Calculated properties

| Compound | Space group | Theory | Remark | Enthalpy of formation [eV/atom] |
|---|---|---|---|---|
| Ba₂MnNiO₆ | P4/mmm | PBEsol | doubtful: it includes the strain energy of another functional's geometry | -1.87 |
| ordered Al₀.₄Ga₀.₆P | I4̄m2 | PET-OMat-S (machine-learned potential) | - | -0.50 |
| Ga₇BN₈ | Pm | r2SCAN | - | -0.64 |
| K₃MnF₅ | P4/mbm | PBE+U | - | -2.86 |